DFT results

PBEsol run on Ga3AsSb2 (P3m1, trigonal) finished: formation energy = -0.16 eV per atom
PET-OMat-S (machine-learned potential) run on YIn2S3 (P-3m1, trigonal) finished: formation energy = -1.04 eV per atom
LAK run on LaLuTa2O8 (C2, monoclinic) (remark: doubtful: it includes the strain energy of another functional's geometry) finished: formation energy = -3.61 eV per atom
PBEsol run on NiAl2 (P-62m, hexagonal) finished: formation energy = -0.45 eV per atom
LDA run on scheelite LuNbO4 (I41/a) (remark: doubtful: it includes the strain energy of another functional's geometry) finished: formation energy = -3.54 eV per atom
PBEsol run on GdTaO4 (P2/c) finished: formation energy = -3.31 eV per atom
SCAN+rVV10 run on Ca4Co (Pm-3m, cubic) finished: formation energy = 0.22 eV per atom
r2SCAN+D4 run on Hg4S3Te (Pmn21, orthorhombic) finished: formation energy = -0.23 eV per atom